DFT results

HSE06@PBE predicts that zincblende ZnS (+3% biaxial strain parallel to (001)) has a calculated band gap of 3.1 eV. As measured, unstrained ZnS (sphalerite, F-43m) has a band gap of 3.6 eV.